DFT results

Task: estimate the transition-state theory on RPBE//r2SCAN+rVV10 result for the reaction SiH2CH3* → SiH2* + CH3* (decomposition of an adsorbed fragment; the group's CH3 moves to a surface Si atom that is three or more bonds from its site, and its Si atom bonds to a surface Ge atom that is two bonds from its site) at the two atoms of one dimer (Si-SiH2CH3 and Si-H) on otherwise clean Si0.5Ge0.5(001)-2×1, strained to the lattice of Si (−2.0%) (2.36 nm² cell) (remark: r2SCAN+rVV10 missed its lab check on barriers; a state with two lone dangling bonds may have a lower, spin-polarized form; one random arrangement of the alloy).
Answer: base-10 logarithm of the rate constant (s⁻¹) at 400 °C, with the start of the path as the reference state 1.7, base-10 logarithm of the rate constant (s⁻¹) at 600 °C, with the start of the path as the reference state 4.1, base-10 logarithm of the rate constant (s⁻¹) at 800 °C, with the start of the path as the reference state 5.6 and base-10 logarithm of the rate constant (s⁻¹) at 1000 °C, with the start of the path as the reference state 6.7

Task: estimate the transition-state theory on ωB97M-V//r2SCAN+rVV10 with a CCSD(T) cluster correction result for the reaction O-H* + AlMe3 → O-AlMe2* + CH4 (first ligand exchange) on α-cristobalite SiO2(101) with 4.9 single silanols per nm² (1.63 nm² cell) (remark: r2SCAN+rVV10 missed its lab check on barriers).
Answer: log10 of the surface reaction rate constant in s⁻¹, starting from the adsorbed state, at 400 °C 9.0